Calculated properties

DFT-r2SCAN predicts that TiCu3Al4 (P4/mmm, no. 123) (cell parameters taken from TiCu3Zn4) has an avg. NN distance rNN of 2.576 Å and a mean distance between the aluminum site and the 12 closest atoms of 2.665 Å.